Calculated properties

We ran r2SCAN+D3(BJ)-ATM on Li2YScSe2S2 (P2/m) (remark: doubtful) and found that its electron band mass is 0.52 m₀.
We ran DFT-r2SCAN on VFe3 (I4/mmm) (remark: doubtful) and found that its volume per atom is 12.2 Å³ per atom.
We ran DFT (LDA) on LaGaIn2O6 (R-3) and found that its lowest zone-center optical phonon frequency (negative if imaginary) is 105.2 cm⁻¹.
We ran PET-OMat-S (machine-learned potential) on BaCaMg2In2 (P-3m1) and found that its B0 is 27 GPa.
We ran DFT (LDA) on CuAl (P4/mmm) and found that its average DOS within approximately ±0.2 eV of the Fermi level is 0.303 states/eV per atom and its average vF is 8.912 10⁵ m/s.
We ran rVV10 on Mo3S2SeTe3 (Cm) and found that its lowest zone-center optical phonon frequency (negative if imaginary) is 77.06 cm⁻¹.
When CuGa3P2Se2 (P-4m2) is calculated with PET-OMAD-S (machine-learned potential) (remark: without LO-TO splitting), the highest Γ-point phonon frequency is 357 cm⁻¹.
When iridarsenite (iridium diarsenide) is calculated with evGW0@r2SCAN, the computed band gap is 1.26 eV. In experiments on it, the optical gap is 1.0 eV (298 K, approximate).
We ran HISS on Ag3SO4F (P-43m) (pressure: 4 GPa) and found that its volume per atom is 13.3 Å³ per atom.
We ran DFT-HSE06 on KNaLiVS4 (I-4) and found that its computed minimum vertical band gap is 2.413 eV.
We ran HSE12s on MoCrN (P4/nmm) (at the lattice parameters of NbCrN) and found that its lowest zone-center optical phonon frequency (negative if imaginary) is 104.5 cm⁻¹.
When KAg2SbSe4 (I-42m) (-0.5% (100) biaxial strain) is calculated with DFT-r2SCAN, the cell parameter along the c axis is 8.968 Å, the density is 4.990 g cm⁻³, the average nearest-neighbour interatomic distance is 2.652 Å, the shortest K–X distance (X in the first shell) is 3.338 Å, the maximum first-shell K–neighbour separation r_max is 3.338 Å and the lattice strain Δd/d0 of the (100) planes is 0.695 %.
When Nb2Pb (I4/mmm) is calculated with DFT (LDA), the Debye temperature derived from elastic moduli is 331.6 K.
We ran CHGNet 0.3.0 (machine-learned potential) on V2MoO8 (Cmm2) (uniaxially strained by -1% along [001]) and found that its strain energy Es is 0.241 meV per atom and its σ_uniaxial (tensile > 0) is -0.534 GPa.
We ran DFT-PBEsol on CoBiSe (Pmn21) and found that its formation energy is -0.23 eV per atom.
We ran DFT-r2SCAN on Ta3Ga (Pm-3n) and found that its average DOS within approximately ±0.2 eV of the Fermi level is 1.328 states/eV per atom.
When SrZrN2 (R-3m) (+2.4% (0001) biaxial strain) is calculated with MACE-MPA-0 (machine-learned potential), the volume per atom is 15.3 Å³ per atom.
When LaPdSi (P-6m2) is calculated with DFT-r2SCAN, the average DOS within approximately ±0.2 eV of the Fermi level is 0.673 states/eV per atom, the average vF is 4.209 10⁵ m/s, the Drude ħω_p (rms average over x, y and z) is 4.378 eV, the Drude plasma frequency for light polarized in the basal plane is 5.114 eV, the bare c-axis plasma frequency ωp,c is 2.281 eV and the direction-averaged resistivity scaling figure of merit (ρ0λ) is 14.42 10⁻¹⁶ Ω m².
We ran r2SCAN+rVV10 on GaPOS3 (P1) (uniaxially strained by -2.4% along [001]) and found that its computed minimum vertical band gap is 3.369 eV.
When Pd4Ni (Immm) (on the lattice of Rh4Ni) is calculated with DFT-r2SCAN (remark: without LO-TO splitting), the highest Γ-point phonon frequency is 252 cm⁻¹.
When SnSi5 (P3m1) is calculated with MN15, the computed band gap is 1.71 eV.
When Ga5PAsSb3 (R3m) (-1.6% (10-10) biaxial strain) is calculated with DFT-HSE06, the strain energy Es is 5.931 meV per atom and the avg. in-plane stress (+ = tension) is -2.314 GPa.
When Ga6N5As (P31m) is calculated with SevenNet-0+D3(BJ) (machine-learned potential), the B0 is 113 GPa.
When Cu2ZnSnS2Se2 (C2) is calculated with DFT-r2SCAN, the average Zn-site bond length (4 nearest neighbors) is 2.411 Å.
When ScPd2Zn2 (P-3m1) is calculated with DFT-HSE06 (remark: without LO-TO splitting), the highest Γ-point phonon frequency is 228 cm⁻¹.
When ordered Ga0.5Al0.5Sb (R3m) is calculated with DFT-r2SCAN, the volume per atom is 29.2 Å³ per atom.
When D022 TaPd3 (+1.5% (001) biaxial strain) is calculated with DFT-HSE06, the lowest zone-center optical phonon frequency (negative if imaginary) is 112.4 cm⁻¹.
When Zn2GaAl2 (P2/m) (at the lattice parameters of Mg2GaAl2) is calculated with DFT-PBEsol, the computed band gap is 0.00 eV.
When BeZnGe2N4 (I-4) is calculated with BEEF-vdW, the lowest zone-center optical phonon frequency (negative if imaginary) is 192.4 cm⁻¹.
We ran DFT-HSE06 on Mg4LaAg (P4/mmm) and found that its B0 is 41 GPa.
We ran optB88-vdW on AuGaS2 (I-42d) and found that its formation energy is -0.47 eV per atom.
When Co3CuAl2 (P4mm) (+3% (001) biaxial strain, out-of-plane dimension fixed) is calculated with OFR2, the computed band gap is 0.00 eV.